* Cs4TlVP4 [I222]: DFT (PBE) (remark: doubtful: the gap is so narrow that the bands may be crossed or inverted) computed minimum direct band gap 0.058 eV
* Ti2Mo2C3Si [P63/mmc], -2.4% biaxial strain in the (0001) plane: SevenNet-0 (machine-learned potential) V/N 11.5 A^3/atom
* beta-Ga2O3 [C2/m], +1.5% biaxial strain in the (001) plane: PBE+D3(BJ) strain energy 4.694 meV/atom, average in-plane normal stress (+ tensile, − compressive) 4.450 GPa
* Pb2MgMoO6 [#87], -2% (001) biaxial strain: DFT (PBE) effective mass of electrons 1.07 m_0